Calculated properties

| Formula | Case | Method | Remark | E_FS relative to isolated neutral passivated site + H2(g) [eV] |
|---|---|---|---|---|
| Si dangling bond with two Si and one O back bonds near the Si(001)/HfO2 interface | 0.6 Å into the Si from interface 2, the lower (001) face of Si against HfO2, total charge 0, reaction: Si-H + H′2 → Si-H′ + HH′ | r2SCAN+rVV10 | one path at one site in one model; the products have a lower arrangement; the same calculation in HSE06 missed its lab check | 0.72 |
| near-interface N dangling bond with mixed back bonds (two Ga, one Al) for Si3N4 on polar-oriented Al0.25Ga0.75N | 1.0 Å into the Al0.25Ga0.75N from interface 2, the N face, (000-1), of Al0.25Ga0.75N against Si3N4, total charge 0, reaction: N-H + H′2 → N-H′ + HH′ | RPBE | one path at one site in one model; an end point may not be fully relaxed; the path dips below its end; not checked against measurements | 1.22 |
| N dangling bond bonded to three Ga, close to the interface of Si3N4 on polar GaN faces | 0.8 Å into the GaN from interface 2, the N face, (000-1), of GaN against Si3N4, total charge 0, reaction: N-H + H′2 → N-H′ + HH′ | DFT (r2SCAN) | one path at one site in one model; an end point may not be fully relaxed; not checked against measurements | 0.37 |
| Ge dangling bond with two Ge and one O back bonds near the Ge(001)/GeO2 interface | 0.9 Å into the Ge from interface 1, total charge 0, reaction: Ge-H + H′2 → Ge-H′ + HH′ | RPBE | one path at one site in one model; an end point may not be fully relaxed; the path dips below its end; not checked against measurements | 0.51 |
| Si₂O≡Si• centre near the interface of SiO2 on Si0.75Ge0.25(001) pseudomorphically strained to Si | 0.7 Å into the Si0.75Ge0.25 from interface 2, total charge 0, reaction: Si-H + H′2 → Si-H′ + HH′ | r2SCAN+rVV10 | one path at one site in one model; the products have a lower arrangement; the same calculation in HSE06 missed its lab check | 0.77 |